Computed values

Compound; Symmetry; Case; Functional; Remark; Result
tetragonal Re2Al; I4/mmm; rhenium monovacancy; GGA-PBEsol; the same calculation in r2SCAN missed its lab check on diffusion in compounds; effective formation energy at 300 °C and exact stoichiometry 2.74 eV
the gas-phase reaction Rh(hfac)(chd) + H2 → RhH(chd) + Hhfac; -; chd: 1,3-cyclohexadiene, hfac: hexafluoroacetylacetonato; transition-state theory on ωB97M-V//PBE0-D3(BJ); "not checked against measurements; the saddle lies below the separated products; oxidative addition wasn't searched"; "log10 k_eff (s⁻¹) per molecule at 100 Pa co-reactant pressure and 200 °C -10.3; log10 k_eff (s⁻¹) per molecule at 100 Pa co-reactant pressure and 300 °C -6.6; log10 k_eff (s⁻¹) per molecule at 100 Pa co-reactant pressure and 400 °C -4.0"
I in place of one N atom in the top plane of the N-terminated ε-TaN(10-11) surface; -; I shifts off the site during geometry optimization; rev-vdW-DF2; metastable, as the impurity lies lower away from the site; "height of the iodine atom over the uppermost atoms of the pristine surface 1.72 Å; I offset from the lattice site 1.88 Å; shortest d(I–Ta) 2.82 Å; AIM atomic charge q_I -0.51 e; maximum host-atom displacement 0.17 Å"
the gas-phase dissociation MoCp → Mo + Cp; -; -; ωB97M-V//ωB97X-D3(BJ); not checked against measurements; D_0 2.37 eV